| formula | space group | system | theory | remark | result |
|---|---|---|---|---|---|
| monoclinic HfO2 | P21/c | lanthanum-hydrogen pair (La_Hf–H_i), net spin moment: 0 μB for charge 0, 1 μB for charge -1 | HISS | one charge is never the lowest (negative U); such values missed their lab check | E_rel (q = 0, from the q = -1 geometry) 1.10 eV; S (q = 0, from the q = -1 geometry) 27; ħΩ (charge 0, 0/-1 configuration coordinate) 34 meV; ħΩ (charge -1, 0/-1 configuration coordinate) 31 meV |
| β-Si3N4 | - | arsenic substituting for silicon, net spin moment: 0 μB for charge -1, 1 μB for charge -2 | HISS | it has rearranged away from the named sites; one charge is never the lowest (negative U); such values missed their lab check | E_rel (q = -1, from the q = -2 geometry) 1.96 eV; S (q = -1, from the q = -2 geometry) 37; ħΩ (charge -1, -1/-2 configuration coordinate) 50 meV; E_rel (q = -2, from the q = -1 geometry) 1.58 eV; S (q = -2, from the q = -1 geometry) 49; ħΩ (charge -2, -1/-2 configuration coordinate) 29 meV |